First-principles data

r2SCAN predicts that CsAlSe₃ (cesium aluminum selenide) (Cc) ((001) biaxial strain, ε_∥ = +1.6%, ε_⊥ = 0) has a lowest Γ-point phonon frequency excluding acoustic modes (imaginary reported as negative) of 25.35 cm⁻¹. PET-OMat-S (machine-learned potential) predicts that Hf5Cr (P4/mmm) has a C44 of 38.75 GPa, a Poisson's ratio ν_H in the Hill approximation of 0.341, a polycrystalline P-wave velocity of 3.332 km s⁻¹, a polycrystalline transverse sound velocity of 1.637 km s⁻¹ and a Debye temperature derived from elastic moduli of 199.8 K. TM gives Ba2GeAl (R3m) a cell volume per atom of 37.2 Å^3/atom. HSE06 predicts that LaTiN₂ (lanthanum titanium nitride) (R-3m) has a cell volume per atom of 12.7 Å^3/atom. HSE06 predicts that Ca1 Mg2 N2 O8 (P-3) has a calculated direct band gap of 6.859 eV, a C11 of 84.38 GPa, a C12 of 101.1 GPa, a C13 of 69.49 GPa, a C33 of 164.8 GPa and a C44 of 0.85 GPa. r2SCAN predicts that Zr₃Pt₄Sb₄ (zirconium platinum antimonide) (I-42m) has a ΔH_f of -1.02 eV atom⁻¹. HSE06 gives SnGe (tin germanide) (R-3m) ((0001) biaxial strain, ε = -1%) a calculated bandgap of 0.00 eV. HSE12 predicts that the Ta-W compound Ta₃W₅ (Im-3m) has a bulk modulus of 287 GPa.